First-principles data

Compound  Symmetry  Case  measured  Method  Remark  Result
ordered Sn₀.₄Ge₀.₆  No. 8  neutral Sn monovacancy (site 4 of 4), 30-atom supercell  -  DFT-r2SCAN  -  mean outward shift of the defect site's first shell of neighbours -0.326 Å; largest shift of a host atom 0.387 Å
Co2PdNi2  I4/mmm  (001) surface, 8.8 Å film  -  DFT-PBEsol  -  density of states within about 0.2 eV of the Fermi level 1.264 states/eV per atom; spin polarisation near the Fermi level -74.74 %; largest spin moment on one atom 1.795 μB
Zr-Ni compound Zr₂Ni₃  No. 64  -  -  DFT-HSE06  -  volume 15.1 Å³ per atom
Li₄ZnN₂ (lithium zinc nitride)  No. 166  neutral N monovacancy, 28 atoms per supercell, pure elements as reference  -  PBEsol+D3(BJ)  doubtful: it includes the strain energy of another functional's geometry  defect formation energy 2.84 eV
Y₂Zr₂N₃ (yttrium zirconium nitride)  No. 12  (001)-oriented surface, thickness t = 11.1 Å  -  DFT-HSE06  -  work function 3.61 eV
Y-Ru-Ni compound Y₃Ru₂Ni  No. 123  -  -  PET-OMat-S (machine-learned potential)  -  energy of formation -0.34 eV per atom
Co-Ni-Cu-Al compound CoNi₂Cu₂Al₅  No. 99  -  -  DFT-r2SCAN  -  net moment 0.08 μB per atom
TiFeCoSn  F-43m  -  -  DFT-PBEsol  -  elastic Debye temperature 413.9 K
Ni₃Se₄Te₂ (010) surface  No. 12  thickness t = 5.5 Å  -  DFT-HSE06  doubtful: it includes the strain energy of another functional's geometry  surface energy 0.51 J/m²
VNiGe (vanadium nickel germanide)  No. 62  (110)-oriented surface, thickness t = 9.3 Å  -  DFT-r2SCAN  -  mean distance to the nearest neighbour 2.347 Å; distance between the film's outermost nuclei 8.454 Å; shortest distance between two atoms 2.255 Å
Eu-Cd-Pb compound EuCdPb  No. 186  -  -  DFT-PBEsol  -  energy of formation -0.49 eV per atom
PtS₄Se₄Sn₃  No. 156  Sb substituting for Sn (site 1 of 3), 1 out of 9  -  r2SCAN+rVV10  -  substitution energy 0.93 eV
ordered Pb₂CdTe₁.₅Se₁.₅  No. 5  -  -  DFT-PBEsol  -  volume 28.8 Å³ per atom
ordered ZnS₀.₈Se₀.₂ (100) surface  No. 119  thickness t = 7.7 Å  -  PBEsol+D3(BJ)  -  electron affinity 3.41 eV
SrPdPt2O6  Cmmm  Cu substituting for Pd, 1 in 4  -  DFT-PBEsol  doubtful: the moment doesn't fit the electron count, so bands are partly filled on this k-mesh  density of states within about 0.4 eV of the Fermi level 0.223 states/eV per atom; spin polarisation near the Fermi level -7.10 %; net spin moment of the cell 0.747 μB; largest spin moment on one atom 0.345 μB
Hf₂ZrSe₆ (hafnium zirconium selenide)  -  isolated sheet  -  DFT-r2SCAN  -  electron affinity 5.01 eV
BiGa₂Ge  No. 122  neutral Ge monovacancy, 32-atom supercell  -  DFT (LDA)  -  density of states within about 0.4 eV of the Fermi level 0.515 states/eV per atom
wurtzite-stannite Cu₂GeS₄Zn  No. 31  W substituting for Zn, 1 out of 4  undoped Cu2GeS4Zn (orthorhombic, Pmn21): band gap 2.1 eV  DFT-PBEsol  doubtful  calculated widest gap near the Fermi level 0.320 eV
ordered CaHf₀.₅Zr₀.₅Sb₂  No. 10  neutral antisite Sb on the Hf sublattice, 32-atom supercell  -  BLYP  -  density of states within about 0.4 eV of the Fermi level 0.250 states/eV per atom
AlO₃Sc perovskite  No. 62  S substituting for O (site 2 of 2), 1 out of 24  -  PBEsol+D3(BJ)-ATM  -  calculated widest gap near the Fermi level 4.004 eV; calculated gap between filled and empty levels 4.004 eV
SnGe3S2Se2  Cm  -  -  DFT-PBEsol  -  volume 21.6 Å³ per atom
NSSc₂  No. 194  -  -  optB88-vdW  -  density of states within about 0.4 eV of the Fermi level 0.371 states/eV per atom
CaRuBi₂O₈ (calcium ruthenium bismuth oxide)  No. 10  -  -  rVV10  -  density of states within about 0.4 eV of the Fermi level 0.460 states/eV per atom
Ag4CuIn  Cm  neutral Cu-on-Ag antisite (next to 8 Ag and 4 In), 36-atom cell  -  DFT-r2SCAN  -  mean outward shift of the defect site's first shell of neighbours -0.040 Å; largest shift of a host atom 0.129 Å